First-principles data

r2SCAN meta-GGA run on Pt3Se2 (R32, #155) finished: ΔHf = -0.10 eV atom⁻¹
Meep, on r²SCAN run on AlCoFe6 (R-3m, #166) finished: wire-grid extinction ratio (ER) at λ = 365 nm = 31.0 dB, 365 nm transmittance as a wire-grid polarizer = 66 %
r2SCAN meta-GGA run on Ga16Pd3Y4 (P4/mmm, #123), (111)-oriented surface finished: surface energy = 1.04 J m⁻²
r2SCAN meta-GGA run on Zr3Mg3N (Fd-3m, #227) finished: density ρ = 4.58 g/cc, E_hull (compound itself excluded from the hull) = 93 meV per atom, cohesive energy per atom = 4.36 eV atom⁻¹, N(EF) = 0.68 per eV per atom